Simulation summary

| crystal | symmetry | case | method | remark | result |
|---|---|---|---|---|---|
| IrO3 | R-3c | - | DFT-PBEsol | - | crystallographic density D_x 9.42 g/cm³; energy relative to competing phases 52 meV per atom; density of states at the Fermi energy 0.46 per eV per atom |
| Dy3BiO3 | C2/m | - | DFT-HSE06 | 4f levels left out | calculated E_gap 0.7 eV |
| SrLaNi8B2 | P6/mmm | (0001) surface, no spin | DFT (LDA) | - | surface energy 2.1 J m⁻² |
| RhGa15Ge4Sb8Te4 | Cm, No. 8 | - | DFT-HSE06 | - | calculated E_gap 0.0 eV |
| Ca3La2Ag3TiF18 | P1 | - | PBE0 | - | mean atomic volume 13 Å³ per atom |
| YAlO3 | P63cm, No. 185 | (11-20) face | DFT-r2SCAN | - | surface energy 0.9 J m⁻² |
| ZnMoN2 | P63mc, No. 186 | - | DFT-r2SCAN | - | crystallographic density D_x 7.48 g/cm³; energy relative to competing phases 8 meV per atom; cohesive energy of the solid 4.59 eV atom⁻¹ |
| Ca3Pt2Ga | Fd-3m | - | DFT-r2SCAN | - | mean atomic volume 22 Å³ per atom |
| Sc2SiSe | Cmcm, No. 63 | - | r2SCAN+rVV10 | - | shear modulus μ 65 GPa; Young modulus 159 GPa |
| K2UTeO7 | P21/c | - | r2SCAN+rVV10 | - | shear modulus μ 29 GPa; Young modulus 73 GPa |
| La3MnGaSe7 | P63, No. 173 | - | DFT-HSE06 | - | calculated lowest direct bandgap 2.83 eV; calculated energy gap including spin-orbit interaction 2.60 eV |
| BiSbTeSe2 | R3m | - | r2SCAN+rVV10 | - | magnetic moment per atom 0.0 μ_B/atom |